Relaxed structures from a DFT study of Ni on In's site at the P core of the Lomer edge dislocation in InP (F-43m)

They can include metastable forms and reference structures, such as a clean host or a free molecule. Learned potentials proposed many of the starting structures, and made any amorphous part.

The defect in the dipole's cell (In279NiP280, charge +1, net moment 2 μB), relaxed in r2SCAN:
560
Lattice="20.6708 -20.9767 -2.0937 20.6722 20.9767 2.0832 0 0 16.707" pbc="T T T"
In 13.09 -12.518 -0.057
In 20.701 -18.762 -0.005
P 22.86 -17.258 -0.006
P 18.721 -17.213 -0.005
In 21.256 -12.776 -0.008
In 25.395 -12.8 -0.008
In 17.202 -12.655 -0.008
P 23.342 -11.263 -0.008
P 27.551 -11.341 -0.008
P 19.274 -11.205 -0.007
P 11.022 -11.106 -0.009
P 15.193 -11.149 -0.028
In 8.947 -6.941 -0.004
In 13.097 -6.94 -0.005
In 17.185 -6.844 -0.005
In 21.199 -6.742 -0.007
In 25.358 -6.729 -0.008
In 29.583 -6.641 -0.008
In 33.805 -6.641 -0.009
P 11.022 -5.558 -0.003
P 6.942 -5.437 -0.002
P 15.102 -5.437 -0.004
P 19.115 -5.234 -0.006
P 23.232 -5.223 -0.007
P 27.414 -5.165 -0.008
P 35.973 -5.165 -0.01
P 31.694 -5.05 -0.009
In 9.537 -1.37 -0.001
In 12.508 -1.371 -0.002
In 1.576 -0.768 -0.001
In 5.73 -0.839 -0.001
In 16.314 -0.839 -0.004
In 20.468 -0.768 -0.005
In 24.683 -0.731 -0.007
In 38.705 -0.731 -0.01
In 28.97 -0.637 -0.008
In 34.418 -0.636 -0.009
P 31.692 4.608 1.855
In 29.954 2.83 2.044
In 33.432 2.831 2.043
In 29.625 8.458 2.028
P 20.234 -20.209 2.083
In 23.125 -15.781 2.082
In 19.003 -15.746 2.082
P 25.283 -14.311 2.079
P 21.111 -14.25 2.082
P 17.121 -14.082 2.083
In 19.292 -9.759 2.081
In 23.362 -9.758 2.08
In 27.548 -9.789 2.08
In 11.022 -9.712 2.082
In 15.199 -9.739 2.064
P 8.923 -8.341 2.084
P 13.12 -8.341 2.083
P 17.247 -8.279 2.074
P 21.307 -8.221 2.081
P 25.448 -8.25 2.08
P 29.62 -8.197 2.08
In 11.022 -4.202 2.112
In 7.047 -4.025 2.085
In 14.996 -4.025 2.083
In 18.893 -3.772 2.084
In 23.013 -3.737 2.082
In 27.264 -3.652 2.082
In 36.124 -3.652 2.08
In 31.694 -3.498 2.08
P 9.101 -2.612 2.142
P 12.942 -2.612 2.142
P 5.263 -2.273 2.086
P 16.78 -2.273 2.084
P 20.87 -2.222 2.083
P 25.042 -2.203 2.081
P 38.345 -2.203 2.078
P 29.365 -2.103 2.082
P 34.022 -2.103 2.08
In 8.524 2.018 2.099
In 13.52 2.018 2.097
In 4.216 2.189 2.092
In 17.829 2.189 2.088
In 22.015 2.215 2.083
In 26.118 2.254 2.08
In 37.269 2.255 2.077
P 11.022 3.227 2.09
P 6.471 3.609 2.083
P 15.573 3.608 2.081
P 19.855 3.718 2.083
P 23.994 3.763 2.083
P 27.815 4.085 2.077
P 35.572 4.086 2.075
In 8.944 8.023 2.086
In 13.101 8.022 2.085
In 17.321 8.176 2.082
In 21.46 8.2 2.081
In 25.514 8.322 2.078
P 11.023 9.617 2.085
P 15.165 9.635 2.084
P 19.374 9.713 2.082
P 23.442 9.771 2.08
P 27.523 9.827 2.058
In 25.532 14.132 2.081
In 17.359 14.248 2.084
In 21.517 14.235 2.082
P 23.601 15.743 2.082
P 19.484 15.754 2.083
P 30.577 1.43 4.138
P 32.811 1.431 4.137
In 31.693 5.788 4.075
In 27.517 11.238 4.15
In 20.706 -18.763 4.171
P 22.863 -17.257 4.17
P 18.733 -17.21 4.171
In 21.264 -12.773 4.17
In 25.399 -12.799 4.168
In 17.212 -12.652 4.171
In 13.122 -12.47 4.165
P 23.348 -11.26 4.169
P 27.554 -11.339 4.169
P 19.282 -11.202 4.171
P 11.022 -11.106 4.173
P 15.224 -11.118 4.168
In 8.94 -6.948 4.179
In 13.104 -6.947 4.178
In 17.179 -6.853 4.163
In 21.2 -6.743 4.17
In 25.358 -6.729 4.169
In 29.583 -6.641 4.169
In 33.804 -6.641 4.168
P 11.022 -5.581 4.2
P 6.94 -5.44 4.174
P 15.104 -5.44 4.172
P 19.112 -5.241 4.168
P 23.232 -5.223 4.17
P 27.415 -5.166 4.17
P 35.972 -5.166 4.168
P 31.694 -5.049 4.169
In 9.654 -1.203 4.214
In 12.389 -1.203 4.214
In 1.569 -0.768 4.178
In 5.72 -0.844 4.182
In 16.323 -0.844 4.18
In 20.474 -0.768 4.173
In 24.686 -0.731 4.169
In 38.701 -0.731 4.165
In 28.978 -0.612 4.158
In 34.409 -0.612 4.156
P 7.932 0.623 4.178
P 14.111 0.623 4.177
P 3.755 0.74 4.177
P 18.289 0.74 4.173
P 22.48 0.767 4.171
P 26.697 0.834 4.17
P 36.69 0.835 4.166
In 11.022 4.824 4.182
In 6.659 5.108 4.173
In 15.386 5.108 4.171
In 19.59 5.195 4.171
In 23.712 5.23 4.17
In 27.697 5.511 4.169
In 35.691 5.511 4.167
P 8.92 6.454 4.174
P 13.124 6.454 4.174
P 17.432 6.665 4.17
P 21.605 6.726 4.17
P 25.595 6.894 4.169
P 29.601 7.123 4.155
P 33.786 7.123 4.153
In 11.023 11.181 4.174
In 15.169 11.188 4.172
In 19.354 11.218 4.17
In 23.425 11.218 4.168
P 17.268 12.726 4.171
P 25.469 12.697 4.16
P 13.096 12.78 4.173
P 21.409 12.756 4.169
In 19.703 17.24 4.171
In 23.822 17.205 4.171
P 21.845 18.755 4.171
P 29.369 -2.089 6.249
P 34.018 -2.089 6.247
P 31.694 4.494 6.222
In 29.593 8.507 6.249
In 25.537 14.124 6.25
P 20.235 -20.21 6.258
In 23.126 -15.781 6.258
In 19.008 -15.745 6.259
P 25.282 -14.307 6.258
P 21.113 -14.247 6.259
P 17.123 -14.083 6.26
In 19.297 -9.757 6.259
In 23.367 -9.757 6.259
In 27.549 -9.787 6.258
In 11.022 -9.707 6.263
In 15.218 -9.72 6.263
P 8.918 -8.344 6.268
P 13.126 -8.344 6.267
P 17.262 -8.266 6.259
P 21.313 -8.22 6.259
P 25.452 -8.248 6.259
P 29.622 -8.195 6.258
In 11.022 -4.143 6.269
In 7.057 -4.024 6.266
In 14.987 -4.024 6.264
In 18.895 -3.779 6.26
In 23.017 -3.737 6.258
In 27.269 -3.645 6.254
In 36.118 -3.645 6.252
In 31.694 -3.491 6.254
P 9.073 -2.592 6.269
P 12.971 -2.593 6.269
P 5.254 -2.284 6.265
P 16.789 -2.283 6.262
P 20.874 -2.228 6.259
P 25.045 -2.202 6.257
P 38.342 -2.202 6.254
In 8.507 2.02 6.268
In 13.537 2.02 6.267
In 4.213 2.186 6.266
In 17.831 2.186 6.262
In 22.009 2.213 6.26
In 26.103 2.255 6.259
In 37.285 2.255 6.255
In 29.921 2.776 6.252
In 33.467 2.777 6.251
P 11.022 3.217 6.263
P 6.461 3.617 6.263
P 15.583 3.617 6.261
P 19.853 3.72 6.26
P 23.983 3.766 6.259
P 27.806 4.077 6.257
P 35.581 4.077 6.255
In 8.944 8.023 6.263
In 13.101 8.022 6.262
In 17.317 8.177 6.259
In 21.452 8.204 6.258
In 25.504 8.324 6.257
P 11.023 9.617 6.262
P 15.162 9.637 6.261
P 19.368 9.716 6.26
P 23.433 9.775 6.258
P 27.492 9.859 6.254
In 17.359 14.247 6.261
In 21.516 14.234 6.258
P 23.603 15.735 6.255
P 19.484 15.753 6.259
In 20.706 -18.764 8.346
P 22.863 -17.257 8.347
P 18.733 -17.21 8.347
In 21.264 -12.772 8.348
In 25.399 -12.8 8.348
In 17.214 -12.654 8.349
P 23.348 -11.26 8.348
P 27.554 -11.34 8.346
P 19.283 -11.201 8.349
In 21.202 -6.743 8.348
In 25.362 -6.724 8.347
In 29.584 -6.637 8.345
In 33.803 -6.637 8.345
P 23.235 -5.223 8.348
P 27.419 -5.157 8.346
P 35.968 -5.158 8.344
P 31.694 -5.043 8.345
In 9.653 -1.221 8.347
In 12.391 -1.222 8.347
In 16.321 -0.845 8.348
In 20.474 -0.77 8.346
In 24.686 -0.731 8.346
In 38.701 -0.731 8.343
In 28.972 -0.631 8.345
In 34.415 -0.631 8.344
P 14.107 0.618 8.348
P 18.289 0.738 8.347
P 22.48 0.766 8.347
P 26.698 0.833 8.347
P 36.69 0.834 8.343
P 30.577 1.398 8.345
P 32.811 1.398 8.345
In 11.022 4.818 8.35
In 15.389 5.112 8.349
In 19.59 5.196 8.348
In 23.708 5.232 8.347
In 27.691 5.506 8.346
In 35.696 5.506 8.344
In 31.694 5.817 8.345
P 13.124 6.453 8.35
P 17.433 6.669 8.349
P 21.603 6.729 8.348
P 25.592 6.894 8.346
P 29.59 7.127 8.346
P 33.798 7.127 8.344
In 15.167 11.189 8.35
In 19.349 11.219 8.349
In 23.418 11.22 8.346
In 27.498 11.256 8.348
P 25.453 12.711 8.345
P 21.402 12.757 8.348
In 19.699 17.239 8.348
In 23.821 17.198 8.348
P 21.842 18.748 8.347
In 13.123 -12.47 8.358
P 11.022 -11.107 8.352
P 15.226 -11.121 8.354
In 8.946 -6.934 8.352
In 13.097 -6.934 8.351
In 17.181 -6.854 8.356
P 11.022 -5.557 8.351
P 6.934 -5.443 8.352
P 15.109 -5.443 8.351
P 19.116 -5.243 8.351
In 1.57 -0.77 8.351
In 5.723 -0.845 8.35
P 7.937 0.618 8.35
P 3.755 0.738 8.351
In 6.656 5.113 8.351
P 8.921 6.453 8.351
In 11.023 11.182 8.351
P 17.264 12.729 8.35
P 13.094 12.782 8.351
P 20.234 -20.208 10.436
In 23.125 -15.782 10.435
In 19.004 -15.747 10.436
P 25.284 -14.311 10.437
P 21.111 -14.25 10.436
P 17.122 -14.083 10.438
In 19.292 -9.758 10.439
In 23.363 -9.757 10.436
In 27.548 -9.788 10.434
In 11.022 -9.709 10.441
P 8.92 -8.344 10.437
P 13.123 -8.344 10.436
P 17.249 -8.279 10.448
P 21.309 -8.221 10.437
P 25.45 -8.249 10.434
P 29.621 -8.195 10.433
In 11.022 -4.139 10.428
In 7.057 -4.019 10.436
In 14.987 -4.019 10.435
In 18.898 -3.771 10.435
In 23.018 -3.736 10.436
In 27.27 -3.644 10.438
In 36.118 -3.645 10.436
In 31.694 -3.491 10.435
P 9.074 -2.587 10.429
P 12.97 -2.588 10.429
P 5.254 -2.28 10.438
P 16.79 -2.28 10.435
P 20.877 -2.223 10.436
P 25.045 -2.201 10.436
P 38.342 -2.201 10.432
P 29.369 -2.089 10.443
P 34.018 -2.089 10.441
In 8.507 2.02 10.432
In 13.537 2.02 10.431
In 4.213 2.186 10.438
In 17.831 2.186 10.434
In 22.009 2.213 10.434
In 26.103 2.255 10.435
In 37.285 2.255 10.431
In 29.921 2.777 10.438
In 33.467 2.776 10.438
P 11.022 3.217 10.437
P 6.462 3.616 10.439
P 15.583 3.616 10.437
P 19.853 3.719 10.436
P 23.983 3.766 10.435
P 27.806 4.077 10.435
P 35.581 4.077 10.433
In 8.944 8.022 10.438
In 13.101 8.022 10.437
In 17.317 8.177 10.439
In 21.452 8.204 10.437
In 25.502 8.322 10.436
In 29.593 8.507 10.443
P 11.023 9.617 10.439
P 15.162 9.637 10.438
P 19.367 9.716 10.438
P 23.433 9.776 10.436
P 27.489 9.855 10.439
In 25.535 14.123 10.442
In 21.514 14.234 10.437
In 17.354 14.252 10.438
P 23.6 15.734 10.439
P 19.481 15.754 10.437
In 15.202 -9.739 10.455
P 31.694 4.494 10.468
In 20.701 -18.761 12.525
P 22.86 -17.258 12.524
P 18.721 -17.213 12.524
In 21.256 -12.776 12.526
In 25.395 -12.8 12.524
In 17.203 -12.655 12.528
P 23.342 -11.262 12.524
P 27.551 -11.341 12.523
P 19.274 -11.205 12.527
P 11.022 -11.106 12.531
P 15.194 -11.148 12.548
In 8.941 -6.94 12.521
In 13.103 -6.94 12.52
In 17.183 -6.843 12.527
In 21.2 -6.741 12.525
In 25.358 -6.728 12.523
In 29.584 -6.64 12.522
In 33.804 -6.641 12.521
P 11.022 -5.573 12.499
P 6.939 -5.435 12.527
P 15.105 -5.435 12.525
P 19.117 -5.235 12.525
P 23.233 -5.222 12.524
P 27.415 -5.165 12.522
P 35.972 -5.166 12.52
P 31.694 -5.048 12.521
In 9.655 -1.204 12.488
In 12.389 -1.205 12.488
In 1.569 -0.766 12.528
In 5.721 -0.842 12.521
In 16.323 -0.842 12.518
In 20.475 -0.766 12.523
In 24.686 -0.73 12.524
In 38.701 -0.73 12.521
In 28.979 -0.612 12.534
In 34.409 -0.612 12.532
P 7.935 0.623 12.524
P 14.109 0.623 12.522
P 3.755 0.741 12.528
P 18.289 0.741 12.524
P 22.481 0.769 12.524
P 26.698 0.835 12.524
P 36.69 0.835 12.52
In 11.022 4.823 12.518
In 6.659 5.107 12.529
In 15.386 5.107 12.527
In 19.591 5.195 12.524
In 23.712 5.23 12.524
In 27.697 5.511 12.523
In 35.692 5.511 12.521
P 8.92 6.454 12.527
P 13.124 6.453 12.526
P 17.432 6.665 12.527
P 21.605 6.726 12.525
P 25.594 6.893 12.524
P 29.602 7.123 12.537
P 33.787 7.123 12.535
In 11.023 11.182 12.526
In 15.168 11.189 12.526
In 19.353 11.219 12.526
In 23.424 11.219 12.526
In 27.514 11.237 12.541
P 17.267 12.728 12.525
P 25.468 12.698 12.534
P 13.095 12.781 12.526
P 21.407 12.756 12.526
In 19.699 17.24 12.525
In 23.818 17.205 12.522
P 21.839 18.753 12.524
In 13.091 -12.517 12.578
P 30.577 1.431 12.553
P 32.811 1.431 12.552
In 31.695 5.787 12.615
P 20.24 -20.21 14.613
In 23.11 -15.781 14.612
In 18.968 -15.746 14.613
P 21.087 -14.254 14.612
P 25.273 -14.312 14.611
P 17.074 -14.085 14.614
In 19.294 -9.757 14.614
In 23.363 -9.758 14.612
In 27.548 -9.789 14.611
In 11.022 -9.702 14.614
In 15.213 -9.717 14.614
P 8.921 -8.334 14.614
P 13.123 -8.334 14.612
P 17.259 -8.265 14.614
P 21.309 -8.22 14.613
P 25.449 -8.25 14.611
P 29.621 -8.197 14.61
In 11.022 -4.2 14.591
In 7.047 -4.024 14.618
In 14.997 -4.024 14.617
In 18.893 -3.771 14.613
In 23.013 -3.737 14.612
In 27.264 -3.651 14.61
In 36.124 -3.652 14.608
In 31.694 -3.498 14.61
P 9.102 -2.61 14.561
P 12.942 -2.611 14.561
P 5.264 -2.271 14.617
P 16.781 -2.271 14.614
P 20.871 -2.222 14.613
P 25.042 -2.203 14.612
P 38.345 -2.203 14.609
P 29.365 -2.103 14.609
P 34.023 -2.103 14.608
In 8.524 2.018 14.604
In 13.52 2.018 14.603
In 4.216 2.189 14.613
In 17.829 2.189 14.609
In 22.015 2.215 14.613
In 26.118 2.254 14.613
In 37.27 2.255 14.61
In 29.955 2.831 14.647
In 33.433 2.83 14.646
P 11.022 3.226 14.611
P 6.471 3.608 14.62
P 15.573 3.608 14.618
P 19.855 3.718 14.613
P 23.995 3.763 14.612
P 27.815 4.086 14.615
P 35.573 4.086 14.613
In 8.944 8.023 14.615
In 13.101 8.022 14.614
In 17.321 8.176 14.615
In 21.46 8.201 14.615
In 25.513 8.322 14.615
P 11.023 9.617 14.615
P 15.164 9.636 14.614
P 19.374 9.714 14.615
P 23.442 9.772 14.614
P 27.523 9.827 14.634
In 25.533 14.134 14.613
In 17.358 14.248 14.614
In 21.516 14.235 14.613
P 23.599 15.742 14.612
P 19.483 15.754 14.614
In 29.625 8.458 14.664
P 31.695 4.608 14.835
P 7.994 0.61 16.705
P 14.05 0.61 16.704
P 3.767 0.745 16.706
P 18.277 0.745 16.702
P 22.475 0.767 16.701
P 26.698 0.829 16.7
P 36.689 0.83 16.697
P 30.579 1.382 16.699
P 32.809 1.383 16.698
In 11.022 4.824 16.704
In 6.654 5.111 16.705
In 15.391 5.111 16.703
In 19.606 5.195 16.702
In 23.748 5.23 16.701
In 27.766 5.528 16.7
In 35.622 5.528 16.697
Ni 31.695 5.802 16.698
P 8.918 6.454 16.704
P 13.126 6.454 16.703
P 17.442 6.664 16.702
P 21.629 6.722 16.701
P 25.642 6.891 16.7
P 29.823 6.972 16.7
P 33.566 6.974 16.696
In 11.023 11.181 16.704
In 15.168 11.188 16.703
In 19.353 11.218 16.702
In 23.422 11.219 16.701
In 27.503 11.26 16.699
P 17.267 12.726 16.702
P 25.457 12.711 16.7
P 13.096 12.78 16.703
P 21.407 12.757 16.701
In 19.703 17.24 16.702
In 23.823 17.206 16.7
P 21.846 18.755 16.701
